Computed values

Within strained cells' stresses (r2SCAN+rVV10), MgCd₂Te₃ [Cc, monoclinic] is found to have an AMSET input longitudinal modulus of 59 GPa.

Mg2TaN3 [Cmc21] was studied in strained cells' stresses (r2SCAN+rVV10), where its AMSET input longitudinal modulus equals 204 GPa.

wurtzite zinc telluride [P6₃mc, hexagonal] (temperature: 600, bands: hse06, carriers: holes, doping: 19) was studied in strained cells' stresses (r2SCAN+rVV10), where its AMSET input longitudinal modulus equals 85 GPa.

MgGeP2 [I-42d] (temperature: 300, bands: hse06, carriers: holes, doping: 19) was studied in strained cells' stresses (r2SCAN), where its AMSET input longitudinal modulus equals 118 GPa.

Within strained cells' stresses (r2SCAN+rVV10), BiRhS [P2₁3, cubic] is found to have an AMSET input longitudinal modulus of 218 GPa.

Within strained cells' stresses (r2SCAN+U), TiGe₂O₆ [C2/c, monoclinic] is found to have an AMSET input longitudinal modulus of 169 GPa.

ordered ZnSe₀.₈S₀.₂ [R3m, rhombohedral] (temperature: 900, carriers: holes, doping: 19) was studied in r²SCAN, where its AMSET input longitudinal modulus equals 109 GPa.

Within strained cells' stresses (r2SCAN+rVV10), Bi₃Se₄Br [C2/m, monoclinic] is found to have an AMSET input longitudinal modulus of 56 GPa.

ordered Mg₀.₂Zn₀.₈Te [P3m1, trigonal] was studied in strained cells' stresses (r2SCAN+rVV10), where its AMSET input longitudinal modulus equals 76 GPa.

SnP₂S₆ [R3, rhombohedral] was studied in strained cells' stresses (r2SCAN+rVV10), where its AMSET input longitudinal modulus equals 48 GPa.

Within strained cells' stresses (r2SCAN), CuCdAlTe3 [Cm] is found to have an AMSET input longitudinal modulus of 78 GPa.

Cd₅OS₄ [I4̄m2, tetragonal] was studied in strained cells' stresses (r2SCAN+rVV10), where its AMSET input longitudinal modulus equals 89 GPa.

Within strained cells' stresses (r2SCAN), pyrite-type MgSe₂ [Pa3̄, cubic] (temperature: 900, bands: hse06, carriers: holes, doping: 19) is found to have an AMSET input longitudinal modulus of 100 GPa.

Within strained cells' stresses (r2SCAN), Ag2ZnSiTe4 [I-4] is found to have an AMSET input longitudinal modulus of 70 GPa.

KSb₂Se₄ [P1̄, triclinic] was studied in strained cells' stresses (r2SCAN+rVV10), where its AMSET input longitudinal modulus equals 33 GPa.

Within strained cells' stresses (r2SCAN), HgBe2Se3 [Cc] is found to have an AMSET input longitudinal modulus of 115 GPa.

Mg2CdSe3 [Cc] was studied in strained cells' stresses (r2SCAN+rVV10), where its AMSET input longitudinal modulus equals 73 GPa.

Within strained cells' stresses (r2SCAN+rVV10), ordered CdTe₀.₂₅S₀.₇₅ [I4̄2m, tetragonal] (temperature: 300, bands: hse06, carriers: electrons, doping: 19) is found to have an AMSET input longitudinal modulus of 77 GPa.

Within strained cells' stresses (r2SCAN+rVV10), ZnIn₂SnP₄ [I4̄, tetragonal] (temperature: 600, bands: hse06, carriers: electrons, doping: 19) is found to have an AMSET input longitudinal modulus of 124 GPa.

cubic sodium selenoantimonate was studied in strained cells' stresses (r2SCAN+rVV10), where its AMSET input longitudinal modulus equals 33 GPa.

AlWO₄ [C2/m, monoclinic] was studied in strained cells' stresses (r2SCAN+U), where its AMSET input longitudinal modulus equals 469 GPa.

Ba2InO3I [P4/nmm] was studied in strained cells' stresses (r2SCAN), where its AMSET input longitudinal modulus equals 60 GPa.

Within strained cells' stresses (r2SCAN+rVV10), Sr₃SbBr₃ [Pm3̄m, cubic] is found to have an AMSET input longitudinal modulus of 55 GPa.

Within strained cells' stresses (r2SCAN+rVV10), Zn₃In₂Te₆ [R3, rhombohedral] is found to have an AMSET input longitudinal modulus of 63 GPa.